Calculated properties

At the r²SCAN level, As at the N position in wurtzite GaN (defect charge +1, spin magnetic moment 1 μB) (remark: rough, as its electronic state depends on the k-points; sensitive to a small gap between the defect's levels) shows a k_stretch(As–Ga) for the nearest Ga of 10.9 eV/Å², a bond-stretching force constant between arsenic and its 2nd closest gallium atom of 11.6 eV/Å², a spring constant for stretching between arsenic and the 3rd closest gallium atom of 9.8 eV/Å² and a k_stretch(As–Ga) for the 4th nearest Ga of 7.5 eV/Å².